Calculated properties

Task: estimate the r2SCAN result for the Au-In compound Au3In (space group R-3m, #166).
Answer: G 14 GPa and elastic modulus (E) 41 GPa